DFT results

With r2SCAN+U, we obtain for monoclinic potassium neptunium molybdenum oxide K4Np3MoO12 (No. 12) a size of the spin moment per molybdenum atom with spin-orbit interaction included of 1.74 Bohr magnetons and a net μ_spin (SOC) of 4.88 μB per formula unit. With r2SCAN+rVV10, we obtain for triclinic C30H20Cd3N14S12 (No. 2) a number of electrons in occupied 1s states per H atom of 0.6, a band center ε_1s − E_VBM of occupied H states of -6.86 eV, a number of electrons in occupied 3p states per S atom of 4.3 and a band center ε_3p − E_VBM of occupied S states of -2.47 eV. With r2SCAN, we obtain for monoclinic magnesium niobium oxide Mg2Nb2O7 (No. 12) a magnitude of e²qQ/h at the Nb site of 27.0 MHz and a highest-frequency Nb NQR line of 4.13 MHz. Calculations on MgCuAu2 (P4/mmm) with r2SCAN yield an unscreened Drude plasma frequency ħω_p of 8.04 eV, a minimum unscreened plasma energy over polarizations of 7.89 eV, a plasmonic FOM (−Re ε/Im ε) at 633 nm of 1.6, a solar absorptance at zero transmittance of 20 %, a luminous transmittance of a 10 nm thick film of 32 % and a width of the hyperbolic region of 0.00 eV. With r2SCAN, we obtain for cubic intermetallic CrMnFeGa (No. 216) a d(log moment)/d(log volume) of 0.92 and a bulk modulus of 132 GPa. With r2SCAN, we obtain for tetragonal intermetallic Mg3Rh2Pd (No. 123) a minimum magnesium–rhodium bond distance d_min of 2.66 Å and a minimum magnesium–palladium bond distance d_min of 2.73 Å. Calculations on Pd2PtSe6 (C2/m) with r2SCAN+rVV10 yield a stiffness matrix element C11 of 28.3 GPa, a stiffness matrix element C12 of 15.2 GPa, a stiffness matrix element C13 of 18.5 GPa, a stiffness matrix element C22 of 124 GPa, a stiffness matrix element C23 of 44.7 GPa and a stiffness matrix element C33 of 116 GPa. Calculations on monoclinic C3H6N7NaO2 (No. 15) with r2SCAN+rVV10 yield a minimum oxygen–hydrogen bond distance d_min of 0.98 Å, a minimum carbon–hydrogen bond distance d_min of 1.08 Å, a minimum carbon–nitrogen bond distance d_min of 1.30 Å, a shortest N–N distance of 1.31 Å and a minimum sodium–oxygen bond distance d_min of 2.32 Å.